Calculated properties

Within HSE06 (on a learned potential's structures, which DFT didn't relax again where its forces were small, with any size correction from that potential's own relaxations, and in HSE06's lattice), double perovskite barium indium tantalate is found to have a HSE06-calculated migration energy E<sub>m</sub> of Cu_i along the easiest route of 1.037 eV.
NpSc<sub>6</sub>O<sub>12</sub> (space group R-3) was studied in a search for hops corrected in HSE06 (with a learned potential, which alone relaxed some or all structures), where its HSE06-calculated migration energy E<sub>m</sub> of Cu_i along the easiest route equals 0.839 eV.
ScY<sub>2</sub>N<sub>3</sub> (space group C2/m) (ion: Cu, by: interstitial, directions: 1) was studied in HSE06 (on a learned potential's structures, which DFT didn't relax again where its forces were small, with any size correction from that potential's own relaxations, and in HSE06's lattice) (remark: here with no correction for the supercell's size), where its HSE06-calculated migration energy E<sub>m</sub> of Cu_i along the easiest route equals 0.76 eV.
Within a search for hops corrected in HSE06 (with a learned potential, which alone relaxed some or all structures), ZrHfPb<sub>2</sub>O<sub>6</sub> (space group Cm) (remark: here with no correction for the supercell's size) is found to have a HSE06-calculated migration energy E<sub>m</sub> of Cu_i along the easiest route of 1.175 eV.